Calculated properties

Task: estimate the rev-vdW-DF2 result for Ga5N2PAs2 (R3m) (lattice fixed to that of Al5N2PAs2).
Answer: mean density of states in a window of roughly ±0.2 eV centred on EF 0.080 states/eV per atom

Q: What does HSE06 give for Sn3STe5 (P3m1)?
A: The mean density of states in a window of roughly ±0.2 eV centred on EF is 0.493 states/eV per atom.

Task: estimate the PBEsol result for Nb2Ga (I4/mmm).
Answer: mean density of states in a window of roughly ±0.2 eV centred on EF 0.974 states/eV per atom and mean Fermi speed 2.923 10⁵ m/s

Task: estimate the SOGGA result for MgZrZn2 (P4/mmm).
Answer: mean density of states in a window of roughly ±0.2 eV centred on EF 0.515 states/eV per atom and mean Fermi speed 5.132 10⁵ m/s

Q: What does r2SCAN+rVV10 give for Si3Ge (Fm-3m) (lattice fixed to that of Ga3Ge) (remark: doubtful: the k-mesh, or the interpolation on it, may be too coarse)?
A: The mean density of states in a window of roughly ±0.2 eV centred on EF is 0.440 states/eV per atom and the mean Fermi speed is 14.45 10⁵ m/s.

Q: What does PBEsol give for Ta4NiCo (I422) (+1% uniaxial strain along [001])?
A: The mean density of states in a window of roughly ±0.2 eV centred on EF is 0.942 states/eV per atom, the strain-induced change in total energy is 1.554 meV atom⁻¹ and the σ (uniaxial, tension positive) is 3.223 GPa.

Q: What does r2SCAN give for LaRh2B2O (I4/mmm) (sheared by +1.5% between the [110] and [001] axes)?
A: The mean density of states in a window of roughly ±0.2 eV centred on EF is 0.336 states/eV per atom, the strain-induced change in total energy is 0.823 meV atom⁻¹ and the stress in shear is 1.383 GPa.

Q: What does MS-PBEl give for AgCu (Amm2)?
A: The mean density of states in a window of roughly ±0.2 eV centred on EF is 0.325 states/eV per atom.

Task: estimate the HSE06 result for HfWSe2Te2 (P3m1).
Answer: mean density of states in a window of roughly ±0.2 eV centred on EF 0.153 states/eV per atom

Task: estimate the HSE06 result for TiVWSi6 (Fmm2).
Answer: mean density of states in a window of roughly ±0.2 eV centred on EF 0.219 states/eV per atom

Q: What does PBEsol give for Ni6Ge2Si (P-62m) ((0001) in-plane biaxial strain of +2%)?
A: The mean density of states in a window of roughly ±0.2 eV centred on EF is 0.397 states/eV per atom and the strain-induced change in total energy is 1.526 meV atom⁻¹.

Task: estimate the PBEsol result for MoRu5Si4 (P4/mmm) (remark: doubtful).
Answer: mean density of states in a window of roughly ±0.2 eV centred on EF 0.267 states/eV per atom